P6/mmm VB2(10-11) on P63mc BeO(10-10) by r2SCAN+rVV10 with HSE06 band edges (remark: this method failed a lab check: a barrier's change between two metals on one substrate) -> electron barrier 4.95 eV, hole barrier 4.65 eV
Ag(001) on Sc2O3(110) (bixbyite structure) by r2SCAN+rVV10 (remark: this method failed a lab check: a work of adhesion's change between two substrates) -> work of separation 0.840 J/m², work of adhesion (at most twice the metal's surface energy) 0.840 J/m², contact angle 111 degrees
junction between magnesium telluride and InAsSb (Sb content 68.75%) grown on CdS0.1875Te0.8125(110) by HSE06 + spin-orbit coupling (remark: a layer has next to no gap; this method failed a lab check: barrier for electrons) -> electron barrier from the first layer into the second -1.72 eV
SrTl(110)/copper aluminum disulfide (101) by r2SCAN+rVV10 (remark: this method failed a lab check: work of separation) -> work of separation 1.22 J/m²